Computed values

With DFT-PBEsol, we obtain for orthorhombic MoTeSe (Pmn2₁) a lowest q = 0 optical phonon frequency ν_opt (minus sign if imaginary) of 103.6 cm^-1. Calculations on tetragonal Sc₄ZrFe₅ (P4/mmm) with DFT-PBEsol yield a lowest q = 0 optical phonon frequency ν_opt (minus sign if imaginary) of 54.75 cm^-1. With MACE-MPA-0 (machine-learned potential), we obtain for monoclinic ZnTiP₂O₈ (C2/m) a lowest q = 0 optical phonon frequency ν_opt (minus sign if imaginary) of -100.4 cm^-1. Calculations on monoclinic C₆F₄Cl₂ (P2₁/c) with rVV10 yield a lowest q = 0 optical phonon frequency ν_opt (minus sign if imaginary) of 20.39 cm^-1. With rigid-ion Morse (force field), we obtain for rhombohedral BaAl₂ZrO₆ (R32) a lowest q = 0 optical phonon frequency ν_opt (minus sign if imaginary) of -228.4 cm^-1. Calculations on tetragonal ordered PdIrSi₀.₇₅Ge₀.₂₅ (I4mm) with DFT-r2SCAN yield a lowest q = 0 optical phonon frequency ν_opt (minus sign if imaginary) of -44.96 cm^-1. With EAM (force field), we obtain for monoclinic Fe₂Co₂Pd₅Au₃ (Cm) a lowest q = 0 optical phonon frequency ν_opt (minus sign if imaginary) of 52.83 cm^-1. Calculations on monoclinic ordered Y₃Sc₀.₅Al₀.₅N₄ (P2/m) with SevenNet-l3i5 (machine-learned potential) yield a lowest q = 0 optical phonon frequency ν_opt (minus sign if imaginary) of -78.79 cm^-1. Calculations on triclinic Zn₅HgS₆ (P1) with PET-OMAD-S (machine-learned potential) yield a lowest q = 0 optical phonon frequency ν_opt (minus sign if imaginary) of 22.72 cm^-1. Calculations on orthorhombic Ba₂CdBi₂ (Cmc2₁) with PET-OMat-S (machine-learned potential) yield a lowest q = 0 optical phonon frequency ν_opt (minus sign if imaginary) of 36.56 cm^-1. Calculations on triclinic Mg₃CuTi₄N₈ (P1) with PET-MAD-S 1.6 (machine-learned potential) yield a lowest q = 0 optical phonon frequency ν_opt (minus sign if imaginary) of 106.6 cm^-1. Calculations on tetragonal CrCo₂Ni₉ (P4/mmm) with DFT (LDA) yield a lowest q = 0 optical phonon frequency ν_opt (minus sign if imaginary) of 120.7 cm^-1. Calculations on cubic CH₄ (I-43m) (under an applied pressure of 1 GPa) with DFT (LDA) (remark: doubtful: the pseudopotential, basis or grid may have caused an error) yield a lowest q = 0 optical phonon frequency ν_opt (minus sign if imaginary) of 256.6 cm^-1. With DFT-PBEsol, we obtain for tetragonal Ca₅Pb₄Al (P4/mmm) a lowest q = 0 optical phonon frequency ν_opt (minus sign if imaginary) of 30.09 cm^-1. With DFT-r2SCAN, we obtain for trigonal ordered Cs₀.₅K₀.₅ZnAs (P-3m1) a lowest q = 0 optical phonon frequency ν_opt (minus sign if imaginary) of 45.97 cm^-1. With DFT-PBEsol, we obtain for A15 V₃Sn a lowest q = 0 optical phonon frequency ν_opt (minus sign if imaginary) of 92.13 cm^-1. Calculations on orthorhombic AgCu₂GaS₄ (Pmn2₁) with PET-MAD-S 1.6 (machine-learned potential) yield a lowest q = 0 optical phonon frequency ν_opt (minus sign if imaginary) of 45.35 cm^-1. Calculations on tetragonal CaAuP (I-4m2) with DFT-HSE06 yield a lowest q = 0 optical phonon frequency ν_opt (minus sign if imaginary) of 53.33 cm^-1. With EAM (force field), we obtain for tetragonal Co₂Ag (I4/mcm) a lowest q = 0 optical phonon frequency ν_opt (minus sign if imaginary) of -98.96 cm^-1. With DFT-PBEsol, we obtain for tetragonal Hg₂MgSTe₂ (I-4m2) a lowest q = 0 optical phonon frequency ν_opt (minus sign if imaginary) of 22.48 cm^-1. Calculations on hexagonal H₄CoNBr₃ (P6₃) with PET-OMat-S (machine-learned potential) yield a lowest q = 0 optical phonon frequency ν_opt (minus sign if imaginary) of 12.56 cm^-1. Calculations on rhombohedral In₃Ga₄Sb₄As₃ (R3m) with SevenNet-l3i5 (machine-learned potential) yield a lowest q = 0 optical phonon frequency ν_opt (minus sign if imaginary) of 19.87 cm^-1. Calculations on orthorhombic C₅H₅Br₂N (Pca2₁) (under an applied pressure of 3 GPa) with r2SCAN+D3(BJ) yield a lowest q = 0 optical phonon frequency ν_opt (minus sign if imaginary) of 15.33 cm^-1. With SevenNet-l3i5 (machine-learned potential), we obtain for BaRu2Ga5 (Immm) (remark: doubtful: it relaxed to a cell whose proportions differ from the given one's by over 8%) a lowest q = 0 optical phonon frequency ν_opt (minus sign if imaginary) of -55.11 cm^-1. With PET-OMat-S (machine-learned potential), we obtain for LuCrB4 (Cmmm) a lowest q = 0 optical phonon frequency ν_opt (minus sign if imaginary) of 140.0 cm^-1. Calculations on rhombohedral Ru₃RhCo₃ (R3m) with MACE-MPA-0 (machine-learned potential) yield a lowest q = 0 optical phonon frequency ν_opt (minus sign if imaginary) of 64.07 cm^-1. With DFT (LDA), we obtain for ScSeS (P-1) a lowest q = 0 optical phonon frequency ν_opt (minus sign if imaginary) of 97.28 cm^-1. Calculations on orthorhombic Zr₂MnRh (Cmmm) with MACE-MPA-0 (machine-learned potential) yield a lowest q = 0 optical phonon frequency ν_opt (minus sign if imaginary) of 91.76 cm^-1. With DFT-PBEsol, we obtain for tetragonal BaPt₃B (P4mm) a lowest q = 0 optical phonon frequency ν_opt (minus sign if imaginary) of 86.28 cm^-1. Calculations on tetragonal CeY₂In₃ (P4/mmm) with PET-OMat-S (machine-learned potential) yield a lowest q = 0 optical phonon frequency ν_opt (minus sign if imaginary) of 57.77 cm^-1. With DFT-PBEsol, we obtain for Na2ScH5 (P4/mmm) a lowest q = 0 optical phonon frequency ν_opt (minus sign if imaginary) of -517.5 cm^-1. With PET-MAD-S 1.6 (machine-learned potential), we obtain for monoclinic Cu₅Si (C2/m) a lowest q = 0 optical phonon frequency ν_opt (minus sign if imaginary) of 114.8 cm^-1.